r2SCAN+U run on MnV2O5 (P-1) finished: formation energy = -2.36 eV/atom
r2SCAN+U run on Ni₂Al₂O₅ (C2/m) finished: formation energy = -2.37 eV/atom
r2SCAN+rVV10 run on Lu₃H₂O₃F (Imm2) finished: formation energy = -3.06 eV/atom
r2SCAN+rVV10 run on Cs₂LiVI₆ (P-3m1) finished: formation energy = -1.30 eV/atom
r²SCAN run on U3Ir2Si4 (C2/m) finished: formation energy = -0.70 eV/atom
r²SCAN run on KCuCl₃ (Pnma) finished: formation energy = -1.36 eV/atom; vs observed: KCuCl3 (P21/c): formation enthalpy -667 kJ/mol (single crystal, 298.15 K)
r²SCAN run on Mn₃Co₆Sn₂As (I4/mmm) finished: formation energy = -0.16 eV/atom
PBE run on Ni₃In₂Se₂ shandite finished: formation energy = -0.32 eV/atom